1. TaHfSi (P4/nmm): PET-OMat-S (machine-learned potential) ΔEf -0.6 eV/atom
2. SnAgKCl6 (P312): r2SCAN ΔEf -1.3 eV/atom
3. Co6TiTa (P4/mmm): r²SCAN+rVV10 ΔEf -0.1 eV/atom
4. TiWSi2C4 (P3m1): PBEsol ΔEf 0.0 eV/atom
5. GaAl4N2P3 (I-4m2): LDA ΔEf -0.8 eV/atom
6. Nb4Ta2CN2 (C2): r²SCAN+SOC ΔEf -0.9 eV/atom
7. AlNiSb (F-43m): r2SCAN ΔEf -0.4 eV/atom
8. Ge3Pb6C (R3m): HSE06 ΔEf 0.6 eV/atom
9. SnVS3Se (Pm): LDA (remark: doubtful: it relaxed to a cell whose proportions differ from the given one's by over 8%) ΔEf -0.7 eV/atom
10. In4ZnP4S (R3m): HSE06 ΔEf -0.4 eV/atom
11. GaAlNa2S4 (I-4): PBEsol ΔEf -1.1 eV/atom
12. GeSi3C3Sn (Cm): r2SCAN ΔEf 0.3 eV/atom
13. AlB2PAs2 (Imm2): optB86b-vdW (remark: doubtful: it includes the strain energy of another functional's geometry) ΔEf -0.1 eV/atom
14. Ag2Ge4Sb5As (Cm): r2SCAN ΔEf 0.1 eV/atom
15. Hg2ZnTe3 (I2_12_12_1): r2SCAN ΔEf -0.2 eV/atom
16. SnMgLi2Se4 (P2/m): LDA (remark: doubtful: it includes the strain energy of another functional's geometry) ΔEf -0.9 eV/atom
17. CuZrHf2 (P4/mmm): LDA ΔEf -0.1 eV/atom
18. AlZr3C (Pm-3m): HSE06 ΔEf -0.6 eV/atom
19. Mg2Cd2STeSe2 (Amm2): PET-MAD-S 1.6 (machine-learned potential) ΔEf -1.0 eV/atom
20. Hg4Se3Te (R3m): BEEF-vdW ΔEf -0.1 eV/atom
21. AlTa2 (I4/mmm): r2SCAN ΔEf -0.1 eV/atom; vs experimental value: AlTa2 (P42/mnm): formation enthalpy -34.2 kJ/mol (298 K, Knudsen effusion mass spectrometry)
22. AuMgSr2 (Amm2): r²SCAN+SOC ΔEf -0.4 eV/atom
23. MnCN2 (R-3m): WC (remark: doubtful: it includes the strain energy of another functional's geometry) ΔEf -0.1 eV/atom
24. InAlPAs (Pmc21): PBEsol ΔEf -0.3 eV/atom
25. FrK3Cl4 (Cmmm): PET-MAD-S 1.6 (machine-learned potential) ΔEf -2.2 eV/atom
26. Ga4InAlP2Sb4 (Cm): r2SCAN ΔEf -0.2 eV/atom
27. Au4SrP2 (R-3m): HSE06 ΔEf -0.3 eV/atom
28. SnBaSc2O6 (R3): r2SCAN ΔEf -3.0 eV/atom
29. CuTa8 (I4/mmm): PET-OMat-S (machine-learned potential) ΔEf 0.0 eV/atom
30. NiPt2Ti (I4/mmm): HSE06 (remark: doubtful: it includes the strain energy of another functional's geometry) ΔEf -0.9 eV/atom
31. PtV (Pm-3m): RPA@PBEsol (remark: doubtful: it includes the strain energy of another functional's geometry) ΔEf -0.3 eV/atom
32. InTi4N2S (P-6m2): r²SCAN+rVV10 ΔEf -1.6 eV/atom